Computed values

formula  space group  system  method  result
monoclinic Al₂B₄N₅As  Cm, monoclinic  -  r²SCAN+D3(BJ)-ATM  calculated HOMO-LUMO energy gap ΔE_HL 0.074 eV
cubic Sn₃Sb₄  P-43m, cubic  neutral Snᵢ center, 28-atom supercell  HSE  calculated HOMO-LUMO energy gap ΔE_HL 0.000 eV
In2Al3P2As3  Cm  neutral P vacancy (next to 2 Al and 2 In), 30-atom cell  HSE  calculated HOMO-LUMO energy gap ΔE_HL 0.000 eV
monoclinic Cu₂CrGaO₄  C2/m, monoclinic  Co_Cu center, 1 in every 8 substituted  GGA-PBEsol  calculated HOMO-LUMO energy gap ΔE_HL 0.000 eV
Ga6Al2P5As3  Pm  neutral P interstitial, 32-atom cell  LDA  calculated HOMO-LUMO energy gap ΔE_HL 0.000 eV
monoclinic Ca₃V₂O₈  C2/m, monoclinic  Ti_V center, 1 in every 8 substituted  HISS  calculated HOMO-LUMO energy gap ΔE_HL 3.275 eV; total spin magnetic moment of the cell 1 μ_B; maximum local spin moment 0.806 μ_B
monoclinic Ge₂VF₈  C2/m, monoclinic  neutral Liᵢ center, 33-atom supercell  r²SCANh  calculated HOMO-LUMO energy gap ΔE_HL 1.325 eV; total spin magnetic moment of the cell 4 μ_B; maximum local spin moment 1.583 μ_B
cubic SrAu₄Sn  F-43m, cubic  Li_Au center, 1 in every 16 substituted  HISS  calculated HOMO-LUMO energy gap ΔE_HL 0.000 eV
stannite Cu₂ZnSnSe₄  -  -  HSE  calculated HOMO-LUMO energy gap ΔE_HL 0.630 eV
orthorhombic Pd₃ZnO₆  Cmmm, orthorhombic  neutral Znᵢ center, 40-atom supercell  SOGGA11  calculated HOMO-LUMO energy gap ΔE_HL 0.000 eV
orthorhombic MgVO₃  Cmcm, orthorhombic  Sb_V center, 1 in every 6 substituted  HSE  calculated HOMO-LUMO energy gap ΔE_HL 1.467 eV; total spin magnetic moment of the cell 4 μ_B; maximum local spin moment 1.030 μ_B
Sc2GaAlN4  I-4  neutral N interstitial, 32-atom cell  HISS  calculated HOMO-LUMO energy gap ΔE_HL 2.297 eV; total spin magnetic moment of the cell 1 μ_B; maximum local spin moment 0.194 μ_B